{"compound": "Y2ScIn3Se6", "space_group": "C2/m, monoclinic", "method": "r2SCAN+rVV10", "splitting of the top two valence bands [eV]": 1.56}
{"compound": "AgTaWO6", "space_group": "P-31c, trigonal", "method": "r2SCAN", "splitting of the top two valence bands [eV]": 0.12}
{"compound": "C26H26S2", "space_group": "P-1, triclinic", "method": "r2SCAN+rVV10", "splitting of the top two valence bands [eV]": 0.11}
{"compound": "C5H4NO3PSn", "space_group": "P21/c, monoclinic", "method": "r2SCAN+rVV10", "splitting of the top two valence bands [eV]": 0.00}
{"compound": "ordered Mg0.5Hg0.5Br", "space_group": "R-3m, rhombohedral", "method": "r2SCAN+rVV10", "splitting of the top two valence bands [eV]": 2.85}
{"compound": "In3ZrCl7", "space_group": "Cm, monoclinic", "method": "r2SCAN+rVV10", "splitting of the top two valence bands [eV]": 0.76}
{"compound": "Ba3As2P", "space_group": "P-62m, hexagonal", "method": "r2SCAN+rVV10", "splitting of the top two valence bands [eV]": 0.00}
{"compound": "Rb2CaPbF6", "space_group": "Fm-3m, cubic", "method": "r2SCAN", "splitting of the top two valence bands [eV]": 2.11}
{"compound": "Sr3CaPtO6", "space_group": "R-3c", "method": "r2SCAN", "splitting of the top two valence bands [eV]": 0.18}
{"compound": "NaBiS2", "space_group": "R-3m, rhombohedral", "method": "r2SCAN", "splitting of the top two valence bands [eV]": 0.70}
{"compound": "PrGaTeO6", "space_group": "P-31c, trigonal", "method": "r2SCAN", "splitting of the top two valence bands [eV]": 0.00}
{"compound": "PbMg(CO3)2", "space_group": "R-3", "method": "r2SCAN", "splitting of the top two valence bands [eV]": 0.45}
{"compound": "Cs2TlMgCl5", "space_group": "Immm", "method": "r2SCAN+rVV10", "splitting of the top two valence bands [eV]": 0.04}
{"compound": "ZnInGaSe4", "space_group": "I-4, tetragonal", "method": "r2SCAN+rVV10", "splitting of the top two valence bands [eV]": 0.00}
{"compound": "AgScTe2", "space_group": "P2/m, monoclinic", "method": "r2SCAN+rVV10", "splitting of the top two valence bands [eV]": 0.00}
{"compound": "Tm2O3", "space_group": "Ia-3, cubic", "method": "r2SCAN", "splitting of the top two valence bands [eV]": 0.00}